Task: estimate the rSCAN result for Lu1 Ru1 (Pm-3m, no. 221) (same cell size and shape as ScRu).
Answer: density of states within about 0.2 eV of the Fermi level 0.701 states/eV per atom and mean Fermi velocity 6.586 10⁵ m/s

Q: What does r²SCAN+rVV10 give for TiSe2 (P63mc) (-0.8% biaxial strain in the (0001) plane)?
A: The density of states within about 0.2 eV of the Fermi level is 0.273 states/eV per atom.